At the ωB97M-V//ωB97X-D3(BJ) level, gaseous (CH3)3CCO (remark: not checked against measurements) shows an adiabatic electron affinity EA_ad of 0.50 eV.
According to r²SCAN-D4//ωB97X-D3(BJ), gaseous SeCl3 (name: selenium trichloride) (remark: this method's mean absolute error is over its lab check's limit) has an adiabatic electron affinity EA_ad of 3.75 eV.
According to ωB97M-V//ωB97X-D3(BJ), gaseous ZnEt(NHMe2) (name: (dimethylamine)(ethyl)zinc) (remark: not checked against measurements) has an adiabatic electron affinity (anion is a weakly bound complex of fragments) of 0.68 eV.
According to r²SCAN-D4//ωB97X-D3(BJ), gaseous ZrCl3 (name: zirconium trichloride) (remark: not checked against measurements; a ground state's spin is unsure) has an adiabatic electron affinity EA_ad of 1.28 eV and an anion VDE of 1.36 eV.
At the ωB97M-V//ωB97X-D3(BJ) level, gaseous c-C4H3F5 (name: 1,1,2,2,3-pentafluorocyclobutane) (remark: not checked against measurements; the ion is at best metastable) shows an adiabatic electron affinity (anion strongly elongated) of -0.40 eV and a vertical photodetachment energy of the anion (markedly stretched structure) of 2.81 eV.
According to ωB97M-V//ωB97X-D3(BJ), gaseous SeF5 (name: selenium pentafluoride) has an adiabatic electron affinity EA_ad of 5.20 eV.
At the ωB97M-V//ωB97X-D3(BJ) level, gaseous WF4(OiPr) (name: tetrafluoro(isopropoxo)tungsten) (remark: not checked against measurements) shows an adiabatic electron affinity EA_ad of 1.77 eV.
According to B2GP-PLYP-D3(BJ)//ωB97X-D3(BJ), gaseous Zr(OEt)4 (name: tetraethoxozirconium) (remark: not checked against measurements; the ion is at best metastable) has an adiabatic electron affinity EA_ad of -0.57 eV and an anion VDE of 0.92 eV.